First-principles data

WSi2 [I4/mmm], W vacancy; PBEsol + dilute-defect thermodynamics with r²SCAN vibrations (remark: the same calculation in r2SCAN missed its lab check on diffusion in compounds; may not be converged with the cell's size); base-10 logarithm of the equilibrium number of defects per lattice site at 400 °C in the stoichiometric compound: -14.7; base-10 logarithm of the equilibrium number of defects per lattice site at 400 °C in off-stoichiometric material with 0.2 at.% excess silicon: -2.5; base-10 logarithm of the equilibrium number of defects per lattice site at 400 °C in off-stoichiometric material with 0.2 at.% excess tungsten: -34.3